Simulation summary

Calculations on Ag2CdS2 (P21/c) with r2SCAN meta-GGA yield an enthalpy of formation of -0.30 eV per atom. Calculations on HgBi$_{2}$O$_{4}$ (mercury bismuth oxide) (C2/m) with MACE-MPA-0 (machine-learned potential) yield an enthalpy of formation of -1.08 eV per atom. With MACE-MPA-0 (machine-learned potential), we obtain for intermetallic NiCu$_{3}$Al$_{4}$ (Cmmm) (remark: doubtful: it relaxed to a cell whose proportions differ from the given one's by over 8%) an enthalpy of formation of -0.30 eV per atom. Calculations on Pb3Ni2O5 (Cmmm) with BEEF-vdW (remark: doubtful: it includes the strain energy of another functional's geometry) yield an enthalpy of formation of -0.85 eV per atom. With r²SCAN+rVV10+SOC, we obtain for PbGeBr$_{4}$ (C2/m) an enthalpy of formation of -0.93 eV per atom. With rVV10, we obtain for C2H6ISb (Pbca) an enthalpy of formation of -0.21 eV per atom. Calculations on Sc2InGa2N5 (R3m) with MACE-MPA-0 (machine-learned potential) yield an enthalpy of formation of -0.69 eV per atom. Calculations on MnPt5 (Cmmm) with mBEEF (remark: doubtful: it includes the strain energy of another functional's geometry) yield an enthalpy of formation of -0.37 eV per atom. Calculations on PbSnHgSe$_{3}$ (lead tin mercury selenide) (Imm2) with r²SCAN-L (remark: doubtful: it includes the strain energy of another functional's geometry) yield an enthalpy of formation of -0.37 eV per atom. Calculations on PdNi$_{3}$Si$_{2}$ (palladium nickel silicide) (P$\bar{6}$m2) with TM (remark: doubtful: it includes the strain energy of another functional's geometry) yield an enthalpy of formation of -0.50 eV per atom. With RPA@r²SCAN, we obtain for LaCsSeTe (R3m) an enthalpy of formation of -1.83 eV per atom. Calculations on Cd$_{6}$PbSnSe$_{6}$Te$_{2}$ (Pm) with MACE-MPA-0 (machine-learned potential) yield an enthalpy of formation of -0.44 eV per atom.